Simulation summary

a-InGaZnO (In:Ga:Zn = 1:3:2), O atom (bonded to 1 In, 1 Ga and 2 Zn; to 1 Ga and 2 Zn without the defect; 3.69 Å from the defect) at an O vacancy holding one H (charge -1; as H on metal; the missing O was bonded to 2 Ga and 1 Zn; nearest metals Zn at 1.9 Å, Ga at 2.0 Å, Ga at 2.7 Å, Ga at 3.2 Å and In at 3.4 Å) by LAK on r2SCAN geometries (remark: such values missed their lab check; a learned potential made the glass; metals trap two of the electrons, and in HSE06 such forms are almost never as stable as charge +1) → ¹⁷O quadrupolar coupling constant C_Q 1.98 MHz
amorphous form of Ga2O3, O atom (bonded to 3 Ga at 1.82 to 1.98 Å) (the lower in coupling of 2 such), pristine, quenched model 4 by HSE06 on r2SCAN geometries (remark: such values missed their lab check; a learned potential made the glass) → ¹⁷O quadrupolar coupling constant C_Q -5.97 MHz
a-InGaZnO (In:Ga:Zn = 3:1:2), O atom (bonded to 2 In, 1 Ga and 1 Zn; 3.10 Å from the defect) at an O vacancy (charge +2; the missing O was bonded to 1 In and 2 Zn; nearest metals Zn at 2.2 Å, In at 2.6 Å, Zn at 2.9 Å, Zn at 3.2 Å and In at 3.2 Å) by HSE06 on r2SCAN geometries (remark: such values missed their lab check; a learned potential made the glass) → ¹⁷O quadrupolar coupling constant C_Q -1.89 MHz
a-InGaZnO (In:Ga:Zn = 4:2:3), O atom (bonded to 1 In and 3 Zn at 1.91 to 2.13 Å), pristine, quenched model 1 by r²SCAN (remark: such values missed their lab check; a learned potential made the glass) → ¹⁷O quadrupolar coupling constant C_Q -2.37 MHz, electric field gradient asymmetry parameter 0.22
amorphous form of In2O3, O atom (bonded to 4 In; to 3 In without the defect; 2.96 Å from the defect) at an O vacancy holding one H (charge -1; as H on metal; the missing O was bonded to 3 In; nearest metals In at 2.1 Å, In at 2.4 Å, In at 2.5 Å, In at 3.2 Å and In at 3.6 Å) by r²SCAN (remark: such values missed their lab check; a learned potential made the glass; it may ionize in a larger cell; metals trap two of the electrons, and in HSE06 such forms are almost never as stable as charge +1; includes a lasting rearrangement of the glass) → ¹⁷O quadrupolar coupling constant C_Q -4.26 MHz, electric field gradient asymmetry parameter 0.51
melt-quenched amorphous InGaZnO4 (quench rate 270 K/ps), O atom (bonded to 1 Ga and 2 Zn; 3.57 Å from the defect) at an O vacancy (charge 0; the missing O was bonded to 2 In and 1 Zn; nearest metals Zn at 1.7 Å, In at 1.9 Å, In at 2.4 Å, Zn at 2.9 Å and Zn at 3.1 Å) by HSE06 on r2SCAN geometries (remark: such values missed their lab check; a learned potential made the glass) → ¹⁷O quadrupolar coupling constant C_Q 5.36 MHz
amorphous In-Ga-Zn oxide (In:Ga:Zn = 1:1:2), O atom (bonded to 2 In, 1 Ga and 1 Zn at 1.85 to 2.44 Å), defect-free, quenched sample 1 by LAK on r2SCAN geometries (remark: such values missed their lab check; a learned potential made the glass) → ¹⁷O quadrupolar coupling constant C_Q -2.15 MHz
a-InGaZnO (In:Ga:Zn = 5:1:3), O atom (bonded to 2 In and 2 Zn at 2.00 to 2.21 Å), pristine, quenched model 4 by HSE06 on r2SCAN geometries (remark: such values missed their lab check; a learned potential made the glass) → ¹⁷O quadrupolar coupling constant C_Q -3.34 MHz
amorphous In-Ga-Zn oxide (In:Ga:Zn = 3:2:1), O atom (bonded to 3 In; 3.49 Å from the defect) at an O vacancy (charge +2; the missing O was bonded to 2 In, 1 Ga and 1 Zn; nearest metals Zn at 2.5 Å, In at 2.8 Å, Ga at 2.8 Å, In at 3.3 Å and In at 3.5 Å) by HSE06 on r2SCAN geometries (remark: such values missed their lab check; a learned potential made the glass; includes a lasting rearrangement of the glass) → ¹⁷O quadrupolar coupling constant C_Q 6.53 MHz
a-InGaZnO (In:Ga:Zn = 3:1:1), O atom (bonded to 4 In; 2.84 Å from the defect) at interstitial H (charge -1; as H on metal; nearest metals Ga at 1.7 Å, In at 1.8 Å, Zn at 2.7 Å, In at 3.2 Å and In at 3.3 Å) by LAK on r2SCAN geometries (remark: such values missed their lab check; a learned potential made the glass; usually not the lowest form at this charge) → ¹⁷O quadrupolar coupling constant C_Q 1.75 MHz
a-InGaZnO (In:Ga:Zn = 2:2:1), O atom (bonded to 2 In and 1 Ga; 3.27 Å from the defect) at interstitial H (charge +1; as a hydroxyl; nearest metals In at 2.4 Å, In at 2.6 Å, Ga at 2.7 Å, In at 3.1 Å and In at 3.3 Å) by r²SCAN (remark: such values missed their lab check; a learned potential made the glass; includes a lasting rearrangement of the glass) → ¹⁷O quadrupolar coupling constant C_Q 4.80 MHz, electric field gradient asymmetry parameter 0.21
amorphous In-Ga-Zn oxide (In:Ga:Zn = 2:1:1), O atom (bonded to 3 In and 1 Zn; 3.26 Å from the defect) at an O vacancy (charge 0; the missing O was bonded to 3 In and 1 Zn; nearest metals Zn at 1.7 Å, In at 2.1 Å, In at 2.1 Å, In at 2.6 Å and In at 3.5 Å) by LAK on r2SCAN geometries (remark: such values missed their lab check; a learned potential made the glass) → ¹⁷O quadrupolar coupling constant C_Q -3.14 MHz